{"compound": "tribarium tungstate", "space_group": "R-3, #148", "method": "r²SCAN", "effective mass of electrons [m_0]": 1.10}
{"compound": "Ca6Ga2Sb", "space_group": "Immm", "method": "r²SCAN", "calculated fundamental gap including spin–orbit effects [eV]": 0.00}
{"compound": "Y5Ge3O", "space_group": "P63/mcm", "method": "r²SCAN", "magnitude of the O quadrupole coupling constant [MHz]": 0.592, "highest zero-field quadrupole resonance frequency of the O nuclei [MHz]": 0.178}
{"compound": "Mn2GaB2", "space_group": "Cmmm, #65", "method": "r²SCAN", "ωp [eV]": 3.89, "root mean square (RMS) electron velocity on the Fermi surface [×10⁵ m/s]": 4.46, "ρλ [×10⁻¹⁶ Ω m²]": 14.8, "minimum plasma frequency [eV]": 3.80, "highest plasma frequency ωp in any direction [eV]": 3.97, "resistivity scaling figure of merit ρλ for the best axis [×10⁻¹⁶ Ω m²]": 14.4}
{"compound": "Zr4O5N2", "space_group": "I4cm, #108", "method": "r²SCAN", "average Bader charge of Zr [e]": 2.59, "average Bader charge of O [e]": -1.37, "average Bader charge of N [e]": -1.76}
{"compound": "Pd5AgAl6", "space_group": "P2/m, #10", "method": "r²SCAN", "palladium 4d density of states at the Fermi energy per eV per palladium atom": 0.17, "silver 4d density of states at the Fermi energy per eV per silver atom": 0.054, "aluminum 3p density of states at the Fermi energy per eV per aluminum atom": 0.28}
{"compound": "Sc7Sb", "space_group": "Fm-3m, #225", "system": "121Sb Mössbauer parameters", "method": "r²SCAN", "Sb isomer shift relative to InSb [mm/s]": 1.67, "nuclear quadrupole coupling constant of antimony [mm/s]": 0.00}
{"compound": "La3Fe13B2", "space_group": "P6/mmm, #191", "method": "r²SCAN", "closest Fe–B contact distance [angstrom]": 2.13, "shortest Fe–Fe distance [angstrom]": 2.52, "closest La–Fe contact distance [angstrom]": 3.01}